Computed values

We ran binary-encounter-Bethe (BEB) theory on Hartree-Fock orbitals with an ωB97M-V threshold on gaseous InMe(NH3) (name: ammine(methyl)indium) (remark: not checked against measurements) and found that its total EI cross section (50 eV) is 10.8 Å², its total EI cross section (70 eV) is 11.2 Å², its total EI cross section (100 eV) is 10.8 Å², its total EI cross section (200 eV) is 8.54 Å², its total EI cross section (500 eV) is 5.10 Å² and its total EI cross section (1000 eV) is 3.13 Å².

When an H atom (neighbours Ga at 2.02 Å (which has 4 O); nearest O at 1.88 and 2.27 Å) with the most spin in its sphere at interstitial H (charge 0; as H on metal; nearest metals Ga at 2.0 Å, Ga at 2.4 Å, Ga at 2.9 Å, Ga at 3.0 Å and Ga at 3.0 Å) in gallium zinc oxide (amorphous, 5 Ga per 1 Zn) is calculated with HSE06 on r2SCAN geometries (remark: a learned potential made the glass; this form is never the stable one in HSE06), the isotropic part of the ¹H hyperfine tensor is 1147 MHz, the principal value of A(¹H) with the smallest magnitude is 1139 MHz, the intermediate-magnitude principal value of the ¹H hyperfine tensor is 1147 MHz and the principal value of A(¹H) with the largest magnitude is 1155 MHz.

When the reaction Si-OH + HF → Si-F + H2O of one molecule with one Si-OH bond in amorphous SiO$_2$ (OH/Si = 1/6, modeled as Si$_{36}$O$_{75}$H$_6$) (attack on the Si of one SiO4 unit, at a 1.6 Å bond selected for a low-lying product, leaving O attached to 1 H and 1 Si at an angle of 118°) is calculated with transition-state theory on r2SCAN+rVV10 (remark: not checked against measurements; the glass is a bond-switching model; the highest of 2 saddles; no tunnelling or back reaction), the log10(A/s⁻¹) at 25 °C (ZPE term included in A) is 12.7, the common logarithm of the rate constant in s⁻¹ at T = 400 °C, given a molecule neighboring the bond is 4.1, the log10(r/s⁻¹) for the per-bond rate r at 400 °C and an equilibrium gas pressure of 1 bar is -0.3, the log10(A/s⁻¹) at 400 °C (ZPE term included in A) is 12.0, the common logarithm of the rate constant in s⁻¹ at T = 900 °C, given a molecule neighboring the bond is 7.2 and the log10(r/s⁻¹) for the per-bond rate r at 900 °C and an equilibrium gas pressure of 1 bar is 2.1.

We ran DFT (PBEsol) on the band of the O-H stretch of weakly hydrogen-bonded OH bonded to Si (the lower in wavenumber of 2 such; one mode per cell) at the reacting site after the step O-H* + HfCl4 → O-HfCl3* + HCl on α-cristobalite SiO2(101) with 4.9 single silanols per nm² (1.6 nm² cell) (remark: such values missed their lab check in r2SCAN+rVV10; the product may have lower forms) and found that its harmonic wavenumber is 3441 cm-1.

When an O atom (neighbours Ga at 1.88 Å (which has 4 O), In at 2.11 Å (6 O), In at 2.12 Å (6 O); 2.48 Å from the defect) at an O vacancy (charge +1; the missing O was bonded to 1 In, 2 Ga and 1 Zn; nearest metals Ga at 1.8 Å, Ga at 1.9 Å, In at 2.2 Å, Zn at 2.2 Å and In at 3.7 Å) in a-In–Ga–Zn–O with cation ratio In:Ga:Zn = 2:1:1 is calculated with DFT (r2SCAN) (remark: not checked against measurements; a learned potential made the glass; this form is never the stable one in HSE06), the oxygen-17 isotropic hyperfine coupling (HFC) is -64.1 MHz, the smallest-magnitude principal value of the ¹⁷O hyperfine tensor is -51.7 MHz, the intermediate-magnitude principal value of the ¹⁷O hyperfine tensor is -52.1 MHz and the ¹⁷O HFC tensor principal value of greatest magnitude is -88.3 MHz.

When a Ga atom (bonded to 4 O; 3.53 Å from the defect) at an O vacancy holding one H (charge +1; as H on metal; the missing O was bonded to 2 In and 1 Ga; nearest metals Ga at 1.8 Å, In at 2.3 Å, In at 2.7 Å, Zn at 3.2 Å and In at 3.5 Å) in low-density a-InGaZnO$_4$ (ρ = 4.75 g/cm³) is calculated with LAK on r2SCAN geometries (remark: such values missed their lab check; a learned potential made the glass), the quadrupole interaction constant C_Q of the ⁷¹Ga nucleus is 21.4 MHz.

When an In atom (bonded to 5 O; 3.21 Å from the defect) at interstitial H (charge +1; as a hydroxyl; nearest metals Ga at 2.4 Å, In at 2.6 Å, In at 2.6 Å, In at 2.9 Å and In at 3.2 Å) in indium gallium oxide (amorphous, 1 In per 1 Ga) is calculated with HSE06 on r2SCAN geometries (remark: such values missed their lab check, which had only other elements; a learned potential made the glass), the ¹¹⁵In NMR quadrupolar coupling parameter C_Q is -185 MHz.

We ran DFT (r2SCAN) on (Be, Zr)-codoped w-AlN with Be on 4.17% and Zr on 4.17% of cation sites (no applied stress, one SQS realization with cell contents Al$_{44}$Be$_2$Zr$_2$N$_{48}$) and found that its longitudinal bulk acoustic wave velocity along the c axis, open circuit is 10.60 km s⁻¹.

When the gas-phase abstraction Ru(C2H5)Cp(CO)2 + H → Ru(CH3CH)Cp(CO)2 + H2 is calculated with ωB97X-D3(BJ), the S(products) − S(reactants) at 298 K and 1 bar is 29.9 J/(mol K) and the ΔZPE_rxn is -11.4 kJ/mol.

We ran scalar-relativistic r2SCAN on an isolated Cl⁰–Os⁰ atom pair (lowest electronic state found, classical scattering, repulsive part of the potential, Os projectile on a stationary Cl target, lab-frame energy) (remark: not checked against measurements) and found that its S$_n$(E = 637 eV) is 681 eV Å², its S$_n$(E = 1910 eV) is 1300 eV Å², its S$_n$(E = 6366 eV) is 2350 eV Å² and its S$_n$(E = 19098 eV) is 3640 eV Å².

We ran DD-PBE0 on HSE06 geometries on the H interstitial (H$_\text{i}$) in hexagonal boron nitride (at the measured lattice, charge 0, spin 1/2, about C3v symmetry, nucleus: N with 3 B at 1.45 Å, 3.26 Å from the atom with the most spin, mean of 3 alike) (remark: this charge is never the stable one) and found that its isotropic part of the nitrogen-14 hyperfine tensor is 0.46 MHz, its axial part b of the ¹⁴N hyperfine interaction (A∥ = a$_{iso}$ + 2b) is 0.63 MHz, its ¹⁴N NQCC is -0.08 MHz and its net spin within the atom's Voronoi cell is 0.012 electrons.

When bis(ethylcyclopentadienyl)ruthenium adsorbed on a full inhibitor layer of butylphosphonic acid (bound by BuPO3H2 + OH* → PC4H10O3* + H2O; 3.3 per nm²), less one molecule per cell, on amorphous HfO2 with 6.7 OH per nm² (1.19 nm² cell) is calculated with transition-state theory on ωB97M-V//r2SCAN+rVV10 (remark: not checked against measurements; one patch of a glass that a learned potential made; with estimated vibrations), the Arrhenius activation energy E$_a$,des for desorption of the intact molecule, T = 250 °C is 1.39 eV, the log10 of the first-order rate constant for molecular desorption in s⁻¹ at 150 °C is 1.6, the log10 of the first-order rate constant for molecular desorption in s⁻¹ at 250 °C is 4.8 and the log10 of the first-order rate constant for molecular desorption in s⁻¹ at 350 °C is 6.9.

When the reaction Ru(EtCp)(dmpd)* → Ru(dmpd)* + (EtCp)* on Ru(0001) precovered with 1.3 (EtCp) per nm² (1.59 nm² cell, dmpd: 2,4-dimethylpentadienyl) is calculated with harmonic transition-state theory on r2SCAN+rVV10//rev-vdW-DF2 (remark: the same calculation in rev-vdW-DF2 missed its lab check on clean surfaces' barriers; any barrier to entering the layer is left out; DFT didn't follow the whole path; the saddle is mainly another motion than the bond's breaking; may be too fast, as any rise to the separated fragments isn't counted), the log10 of the probability of reaction per impinging gas molecule at 300 °C, provided the layer does not block it is -1.7.

We ran r2SCAN+rVV10 on Cr on free-standing pristine 1L h-BN under +4% biaxial strain (tensile) (adsorbed state, relaxed) and found that its Cr Bader charge is 0.13 e, its μ_Cr (Hirshfeld) is 5.58 Bohr magnetons, its net spin moment is 6 Bohr magnetons and its shortest Cr–N distance d$_{min}$ is 2.50 Å.

We ran transition-state theory on rev-vdW-DF2//r2SCAN+rVV10 on the reaction O-H* + MoCl5 → O-MoCl4* + HCl on hydroxylated monoclinic ZrO$_2$($\bar{1}$11) with 4.5 bridging OH nm⁻² (1.33 nm² periodic slab, gas held at 10 Pa) (remark: this method missed its lab check on sticking probabilities; a lower path may exist; includes a rearrangement of the surface; with estimated vibrations) and found that its log10(r$_{net}$ / s⁻¹) per site at 150 °C, competing reactions neglected is 0.2, its log10(r$_{net}$ / s⁻¹) per site at 250 °C, competing reactions neglected is 2.6, its log10(r$_{net}$ / s⁻¹) per site at 350 °C, competing reactions neglected is 3.9 and its log10(r$_{net}$ / s⁻¹) per site at 450 °C, competing reactions neglected is 4.1.

We ran rev-vdW-DF2 on adsorbed CH$_3$CH$_2$I on Mo(110) with preadsorbed (CH$_3$)$_3$CN at 2.9 per nm² (slab cell with a surface area of 1.75 nm²) and found that its smallest bond length between I of the adsorbate and Mo of the surface is 2.85 Å, its length of the longest C-H bond within the adsorbed species is 1.11 Å, its intra-adsorbate C–C bond length is 1.50 Å and its intramolecular C–I bond length of the adsorbed species is 2.44 Å.

We ran harmonic transition-state theory on RPBE//rev-vdW-DF2 on the reaction chd* → cyclo[CH2CHCHCHCHCH]* + H* on Si-terminated Mo3Si(110) (chd: 1,3-cyclohexadiene) and found that its log10 of the forward rate coefficient in s⁻¹ at 200 °C is 4.8, its log10 of the forward rate coefficient in s⁻¹ at 300 °C is 6.2, its log10 of the forward rate coefficient in s⁻¹ at 400 °C is 7.2, its log10 of the backward rate constant in site⁻¹ s⁻¹ at 300 °C and unit coverages is 8.7 and its base-10 logarithm of the reactive sticking coefficient at 300 °C is -11.6.

We ran r2SCAN on r2SCAN+rVV10 geometries on the reaction Si-Si + H2 → Si-H + H-Si of one molecule with one Si-Si bond in a-Si:H with C_H = 10 at.% (simulation cell: H$_{12}$Si$_{108}$) (one typical site, d(Si–Si) = 2.36 Å, attacked Si bound to 4 Si, leaving Si to 4 Si, ∠(attacked–leaving–neighbor) = 88°, 102°, 111°) (remark: not checked against measurements; a learned potential made the glass; some cells of the glass have a lower form) and found that its energy of the molecular precursor state relative to the gas-phase molecule plus the empty glass is 0.55 eV.

We ran PBEsol ΔSCF on r2SCAN+rVV10 geometries on a C atom (bonded to 3 H and C) of intact adsorbed EtOH on bare Co(0001) (coverage 1.19 per nm²) (remark: the hole is probably overscreened in this small cell) and found that its C 1s binding energy (referenced to the Fermi level, calibrated to one measured line) is 284.95 eV.

We ran r2SCAN on PBEsol geometries on non-crystalline Al$_5$W (melt-quench model) (remark: a learned potential made the glass) and found that its electronic density of states at the Fermi energy is 0.37 states/(eV atom) and its energy above the P6322 crystal is 0.221 eV/atom.

When the band of the rock of CH3 bonded to Si (the highest in wavenumber of 3 such; 3 modes per cell) at the reacting site after the step SiMe3Cl → SiMe3* + Cl* on unpassivated Si(100) reconstructed into asymmetric dimers with p(2×2) periodicity (1.2 nm² per periodic cell) is calculated with DFT (PBEsol) (remark: not checked against measurements; the product may have lower forms), the per-cell infrared absorption intensity for light polarized normal to the surface is 68 km/mol.

When a surface N atom (bonded to 2 H and Si, and to Si of the adsorbate; 0.8 Å below the adsorbate-free surface's top heavy atom) beside intact adsorbed SiHCl3 on amorphous Si$_3$N$_4$ (NH$_2$: 4.3 nm⁻², NH: 4.3 nm⁻²) (coverage = 0.86/nm2) is calculated with PBEsol ΔSCF on r2SCAN+rVV10 geometries (remark: its lab check passed, but had no case like this; one small patch, and a learned potential made the glass; the surface is metastable, as it has a lower form), the binding energy E$_b$ of the nitrogen 1s level with respect to the vacuum level of the surface without adsorbates (calibrated to one measured line) is 403.45 eV and the N 1s core-level shift with respect to the substrate line is 2.28 eV.

When a Si_3≡Si• centre near the interface of SiO$_2$ on Si$_{0.75}$Ge$_{0.25}$(001) strained to Si (0.8 Å into the Si0.75Ge0.25 from interface 2, total charge 0, reaction: Si-H → bare Si + H on a nearby anion) is calculated with DFT (r2SCAN) (remark: one path at one site in one model; the same calculation in HSE06 missed its lab check), the forward barrier height is 2.78 eV.

When gaseous VCp2 (name: bis(cyclopentadienyl)vanadium) is calculated with ωB97M-V//ωB97X-D3(BJ), the IE_v is 6.73 eV and the adiabatic ionization potential is 6.70 eV.

When a Zn atom (bonded to 4 O; 2.59 Å from the defect) at interstitial H (charge -1; as a hydroxyl; nearest metals Zn at 2.6 Å, In at 2.7 Å, In at 2.8 Å, In at 3.0 Å and Ga at 3.2 Å) in amorphous In-Ga-Zn oxide (In:Ga:Zn = 2:2:1) is calculated with LAK on r2SCAN geometries (remark: such values missed their lab check; a learned potential made the glass; metals trap two of the electrons, and in HSE06 such forms are almost never as stable as charge +1; includes a lasting rearrangement of the glass), the C_Q(⁶⁷Zn) is -27.6 MHz.

When an added F atom (bonded to 1 Zn at 1.96 Å and 1 Ga at 2.07 Å with an angle of 107°; 2.2 Å into the amorphous InGaZnO4 from the interface) at an O vacancy with added 2 F (charge 0; 1.5 Å into the amorphous InGaZnO4 from the interface) in a stack of amorphous SiO2 on amorphous InGaZnO4 (model 2) is calculated with PBEsol ΔSCF on HSE06 geometries (remark: atoms' shifts narrowly missed their lab check; one small model of the interface; includes a wider rearrangement of the stack), the F 1s binding energy relative to the valence band maximum of amorphous InGaZnO$_4$, calibrated to one measured peak is 683.17 eV.

We ran hybrid DFT (HSE06) on an O vacancy in amorphous Ga-Zn oxide (Ga:Zn = 1:5) (mean over 4 sites with 2 Ga + 1 Zn around the O site) (remark: a learned potential made the glass; not checked against measurements; the RPA puts such levels lower in energy) and found that its (0/+2) transition level below the conduction band is 0.37 eV, its E$_c$ − E(+2/0), both charge states taken after any downhill hop is 0.08 eV and its E$_C$ − ε(+2/0), both charge states at one site is 0.51 eV.

When the aqueous reaction H3PO4 + [B(OH)3(OSiH3)]⁻ → [P(O)(OH)2(OB(OH)3)]⁻ + SiH3(OH) (1 molar in pure water, molecules treated as undissociated, explicit solvent omitted) is calculated with ωB97M-V/C-PCM//B3LYP-D4 (remark: checked against only a few measurements), the reaction free energy at 25 °C is -57.1 kJ/mol.

We ran rev-vdW-DF2//r2SCAN+rVV10 on CHF$_3$ on mono-Cl-terminated Ge(100)-(2×1), both dimer atoms carrying one Cl each (undissociated, 0.78 molecules/nm²) (remark: not checked against measurements) and found that its binding energy to the surface (negative if bound) is -0.14 eV.

When gaseous Ta(OMe) (name: methoxotantalum) is calculated with ωB97M-V//ωB97X-D3(BJ), the ground state multiplicity M is 3.

We ran PBEsol (partly with r2SCAN force constants) + T-matrix and Boltzmann transport on Cr substituting for Mg (Cr$_\text{Mg}$) in magnesium monoxide (MgO) in Fm$\bar{3}$m (q = +1, S = 3/2, without phonon–carrier scattering, n$_{def}$ = 1×10²⁰ cm⁻³) (remark: the same calculation in r2SCAN missed its lab check on dopants that give free carriers; the defect's scattering is probably a little low; leaves out scattering by the defect's spin or reorientation) and found that its mean defect-induced phonon scattering rate at 2 THz is 0.12 ns⁻¹, its mean defect-induced phonon scattering rate at 3 THz is 0.59 ns⁻¹, its mean defect-induced phonon scattering rate at 4 THz is 2.3 ns⁻¹, its mean defect-induced phonon scattering rate at 6 THz is 27 ns⁻¹, its mean defect-induced phonon scattering rate at 8 THz is 55 ns⁻¹ and its mean defect-induced phonon scattering rate at 12 THz is 78 ns⁻¹.

When the complex formed by an O self-interstitial and an O self-interstitial (O$_\text{i}$–O$_\text{i}$) in β-gallium sesquioxide (charge +1, spin 1/2, about C1 symmetry, nucleus: Ga with 6 O at 1.91 to 2.04 Å, 2.02 Å from the atom with the most spin) is calculated with hybrid DFT (HSE06) (remark: this charge is never the stable one; the isotropic part lacks core polarization), the A$_{iso}$(⁶⁹Ga) is -31.8 MHz and the axial hyperfine coupling constant b of ⁶⁹Ga (with A∥ = a + 2b) is 1.61 MHz.